## Rh2NiV (space group P4/mmm, #123)
r2SCAN results
L* (CIELAB colour): 88
a*: 0.00
colour coordinate b*: 1
C*_ab: 1

## Mn4La2Ra2O11 (space group Cmmm, #65)
r2SCAN+U results
O 2p PDOS per atom integrated over occupied states: 5.1
mean energy of the filled oxygen 2p states measured from the valence band edge: -3.00 eV